Calculated properties

Crystal & Space group & Case & Method & Result & measured \\
\hline
tetragonal AuTi₄Zn & P4/mmm & - & r2SCAN meta-GGA & lattice constant a 3.029 Å; lattice constant c 10.79 Å & - \\
TiAl3-type Pd₃Ta & - & - & DFT (PBEsol) & lattice constant a 3.875 Å; lattice constant c 7.954 Å & a = 3.88, c = 7.978 Å (D022) \\
tetragonal InPd₄Y₅ & P4/mmm & - & DFT (PBEsol) & lattice constant a 3.491 Å; lattice constant c 17.81 Å; density 7.535 g/cm³; mean distance to the nearest neighbour 3.018 Å; shortest distance between two atoms 2.985 Å & - \\
Cu2SiTe3 & Fdd2 & - & r2SCAN meta-GGA & lattice constant a 8.414 Å; lattice constant b 25.21 Å; lattice constant c 11.79 Å & - \\
wolframite-type scandium orthotantalate & P2/c & selenium at the tantalum position, substitution level 1/4 & HSE06 hybrid DFT & lattice constant a 4.758 Å; lattice constant b 5.680 Å; lattice constant c 5.100 Å; mean distance from the doped site to its 6 nearest neighbours 1.955 Å; change in volume per atom -1.182 % & - \\
Sr2Mg4Sn3Ge & C222 & - & DFT (PBEsol) & lattice constant a 6.630 Å; lattice constant b 6.642 Å; lattice constant c 11.98 Å & - \\
orthorhombic hafnium dioxide & Pca2₁ & yttrium at the hafnium position, 25% Y doping & r2SCAN meta-GGA & lattice constant a 5.237 Å; lattice constant b 5.175 Å; lattice constant c 5.192 Å; mean distance from the doped site to its 7 nearest neighbours 2.297 Å; change in volume per atom 5.333 % & - \\
orthorhombic Ni₃Ti₂ & Cmcm & platinum at the nickel position (next to 7 Ni and 5 Ti), 16.7% Pt doping & r2SCAN meta-GGA & lattice constant a 13.46 Å; lattice constant b 4.518 Å; lattice constant c 4.337 Å; mean distance from the doped site to its 12 nearest neighbours 2.661 Å; change in volume per atom 4.521 % & - \\
cubic MgSSc₃ & Pm3̄m & - & DFT (PBEsol) & lattice constant a 4.826 Å & - \\
tetragonal GaGeV₄ & P4/mmm & arsenic at the germanium position, substitution level 1/4 & r2SCAN meta-GGA & lattice constant a 3.163 Å; lattice constant c 8.139 Å; mean distance from the doped site to its 10 nearest neighbours 2.619 Å; change in volume per atom -0.078 % & - \\
hexagonal CoGa₃Zr₂ & P6₃/mmc & - & r2SCAN meta-GGA & lattice constant a 5.214 Å; lattice constant c 8.116 Å; density 7.831 g/cm³; mean distance to the nearest neighbour 2.668 Å; shortest distance between two atoms 2.522 Å & - \\
monoclinic hafnium tritelluride & P2₁/m & tin at the hafnium position, 25% Sn doping & r²SCAN+rVV10 & lattice constant a 5.990 Å; lattice constant b 3.974 Å; lattice constant c 10.34 Å; mean distance from the doped site to its 8 nearest neighbours 3.191 Å; change in volume per atom 5.112 % & - \\